DFT results

Compound & System & Method & Result \\
\hline
gaseous CuEt⁺ & doublet, cation of: ethylcopper & ωB97X-D3(BJ) & Cu–C distance (center to ligand) 2.020 Å \\
gaseous CuCp(PH3) & name: (cyclopentadienyl)(phosphine)copper & ωB97X-D3(BJ) & Cu–C distance (center to ligand) 2.208 Å; d(Cu–P) 2.129 Å; angle subtended at Cu by the cyclopentadienyl ring centre and the P atom 180 ° \\